Simulation summary

## Au6Pd2Ta (C2/m, #12)
r2SCAN meta-GGA results
electronic density of states at the Fermi level N(E_F): 0.58 per eV per atom

## Er2RhSi3 (P63/mmc, #194)
r2SCAN meta-GGA results
modulus of rigidity (G): 78.9 GPa
elastic modulus (E): 194 GPa
lateral contraction ratio ν: 0.23
mass density: 7.82 g/cm^3
bulk modulus under hydrostatic loading: 111 GPa
A^U: 0.32

## Cs2BeBr4 (P21/m)
HSE06 hybrid DFT results
theoretical band gap: 5.70 eV

## Cs2HfCl5F (I4mm)
HSE06 hybrid DFT results
theoretical smallest direct gap: 5.55 eV
theoretical E_g^SOC: 5.52 eV
theoretical smallest direct gap including spin–orbit coupling (SOC): 5.52 eV